## amorphous InGaZnO₄ quenched at 270 K/ps, Zn atom (bonded to 4 O at 1.93 to 2.07 Å), defect-free, quenched sample 1
r2SCAN with semicore states results
remark: such values missed their lab check; a learned potential made the glass
⁶⁷Zn NQCC (C_Q): 20.5 MHz